Simulation summary

Compound, System, Functional, Remark, Width of a shear domain wall (Frenkel-Kontorova model) [nm]
"WSSe homobilayer with atomic sequence S-W-Se-Se-W-S from the bottom, on the sliding pathway from AbA BcB to AbA CaC", "+4% in-plane biaxial strain, sites labeled bottom to top, uppercase for anions and lowercase for cations", DFT-LDA, the same calculation in r2SCAN+rVV10 missed its lab check, 3.45